DFT results

| Crystal | Space group | System | Theory | Remark | Conduction band minimum below the vacuum level [eV] |
|---|---|---|---|---|---|
| SbSeCl | P3m1 | sheet, 2 layers | DFT-r2SCAN | doubtful | 4.4 |